First-principles data

With HSE, we obtain for C incorporated on the N sublattice next to P incorporated on the Si sublattice in Si2N2O [Cmc2_1] (charge +1, spin 1/2, about C1 symmetry) a net spin on all the C atoms of 0.78 electrons, a net spin on all the N atoms of 0.10 electrons, a net spin on all the O atoms of 0.07 electrons, a net spin on all the P atoms of 0.02 electrons and a net spin on all the Si atoms of 0.02 electrons.
With LAK + Landauer transport, we obtain for Ru at the Σ11 (332)[1-10] symmetric tilt grain boundary in bcc Mo (substituting for Mo, 4.3 solute atoms per nm²) (remark: the same calculation in r2SCAN missed its lab check on pure metals' clean boundaries; the functionals differ widely on the added resistance; may not be converged) a specific resistance added to the clean boundary's of -0.036 fΩ m², a specific resistance of 0.921 fΩ m², a mean electron reflection probability of 51.5 % and a Landauer conductance per area of 0.5598 ×10¹⁵ S/m².
Calculations on the reaction Pt(CH3C(O)CHC(CH2)O)(acac)* → Pt(acac)* + CH3C(O)CHC(CH2)O* on Si-terminated PtSi(011) (axes b < a < c) (acac: acetylacetonate) with RPBE//rev-vdW-DF2 yield an activation barrier from the adsorbed reactant of 0.29 eV.
Calculations on Lu on Hf's site next to Sc on Hf's site in monoclinic HfO2 [P21/c] (in its lowest form at each charge) with r²SCAN (remark: the pair may not be bound; its two charges lie on unlike sites or axes; not checked against measurements) yield a transition level above valence band (0/-2) of 0.12 eV, a pressure coefficient of the transition level's height above the valence band (0/-2) of -2 meV/GPa and a pressure coefficient of the transition level's depth below the conduction band (0/-2) of 7 meV/GPa.
With CCSD(T) with measured sublimation enthalpies and rev-vdW-DF2's formation energy of the solid, we obtain for the reaction ScCl3(g) + 7/2 Si2Cl6(g) → ScSi(s) + 6 SiCl4(g) a reaction enthalpy at 298 K of -0.44 eV.
Calculations on an excess Ti atom in non-crystalline HfAl2O5 (charge +1, Fermi level at mid-gap, mean over cells' lowest sites) with DD-PBE0 on r²SCAN geometries (remark: not checked against measurements; a learned potential made the glass; charge or spin leaves the guest in some cells; the glass settled further in some cells) yield a solution energy (against a free Ti atom) of -4.25 eV.
Calculations on Hf incorporated on the Al sublattice next to Li incorporated on the Al sublattice in 2H-AlN (charge 0, spin 1/2, about C1 symmetry, nucleus: Al with 4 N at 1.87 to 1.89 Å, 1.89 Å from the atom with the most spin, the lower in isotropic coupling's size of 2 such) with HSE (remark: the sign means little, as η is near 1) yield a quadrupole coupling eQVzz/h of ²⁷Al of 3.24 MHz and a field-gradient asymmetry η of 0.96.
Calculations on the band of the wag of SiH2 bonded to two O (mixed with the antisymmetric Si-O stretch of O bonded to Ga and Si; one mode per cell) at the reacting site after the step O-H* + O-SiH2(NHtBu)* → (O)2SiH2* + tBuNH2 (earlier: SiH2(NHtBu)2 binds at O-H and loses NHtBu as tBuNH2) on amorphous InGaZnO4 slab bearing 6.9 OH per square nanometer of surface (1.2 nm² cell) with rev-vdW-DF2 (remark: such values missed their lab check in r2SCAN+rVV10; one small patch, and a learned potential made the glass; the product may have lower forms) yield a harmonic wavenumber of 899 cm-1.
With rev-vdW-DF2, we obtain for the reaction Al(CH3CH(CH2)CH3)3* → Al(CH3CH(CH2)CH3)2* + CH3CH(CH2)CH3* on Al-terminated θ-CuAl2(001) precovered with 1.6 dmap per nm² (1.83 nm² cell, dmap: 1-dimethylamino-2-propoxide) (remark: the surface itself rearranges; the layer rearranges into a higher form than its reference, and a lower one may exist) a zero-point correction to the forward barrier of 0.01 eV.
Calculations on the P adatom on Rh(100) (1.7 P atoms/nm², most stable site) with rev-vdW-DF2 yield a largest displacement of a host atom of 0.09 Å and a strain energy of the host lattice of 0.14 eV.
Calculations on the reaction YI2* + F* → Y vacancy + YFI2(g) at a top Y atom (originally bonded to 8 F) on YF3(010) (1.66 nm² cell) with RPBE//r²SCAN+rVV10 (remark: not checked against measurements) yield a desorption energy of the etch product of 2.73 eV.
Calculations on the aqueous conversion of [Zn(C5H7NO4)(H2O)3] (trigonal bipyramidal, singlet, ligand bound by 1 amine N and 1 carboxyl O) to [Zn(C5H7NO4)(H2O)2] (trigonal bipyramidal, singlet, ligand bound by 1 amine N and 2 carboxyl O) (balanced by liquid water; ligand, in any protonation state: L-glutamate) with ωB97M-V/SMD//B3LYP-D4 with no outer waters (remark: not checked against measurements) yield a standard Gibbs energy change at 25 °C of -15.8 kJ/mol.
Calculations on an O atom (in C4H11O3P; bonded to H and P; donating an H bond to Cl; one of 2 alike) of reacted BuPO3H2 (bonded to the surface, from which Cl came loose) on Si(100)-(2×1):Cl with Cl–Si–Si–Cl dimers (coverage 0.42 per nm²) with PBEsol ΔSCF on r²SCAN+rVV10 geometries (remark: its lab check passed, but had no case like this; other products may be lower) yield a core-level O 1s binding energy (from the vacuum level of the adsorbate-free surface, calibrated to one measured line) of 538.87 eV.
With HSE06-D3(BJ)//r²SCAN+rVV10, we obtain for the etch reaction GaF3(s) + 2 THF(g) → GaF3(THF)2(g) of bulk solid phase of GaF3 [R-3c] (remark: only r2SCAN+rVV10 has a lab check's verdict) an overall reaction energy per atom removed of 0.46 eV.
With B2GP-PLYP-D3(BJ)//ωB97X-D3(BJ), we obtain for the gas-phase ion-pair formation e⁻ + Zr(SiH3)(NMe2)3 → Zr(NMe2)3⁺ + SiH3⁻ + e⁻ (remark: not checked against measurements) a thermochemical threshold energy at 0 K of 6.77 eV.
With r²SCAN, we obtain for C incorporated on the O sublattice next to P incorporated on the Si sublattice in quartz (SiO2) [P3_221] (net spin 1 μB at charge +2 and 2 μB at charge +1, in a metastable form at charge +1) (remark: one charge is never the lowest (negative U); it has rearranged away from the named sites; a lower electronic state was found; the pair isn't bound at some charges; one vibration describes it poorly; such values missed their lab check) a Huang Rhys factor (charge +2, from the geometry of charge +1) of 69, an effective phonon energy (charge +2, along the +2/+1 configuration coordinate) of 23 meV, a Huang Rhys factor (charge +1, from the geometry of charge +2) of 150 and an effective phonon energy (charge +1, along the +2/+1 configuration coordinate) of 16 meV.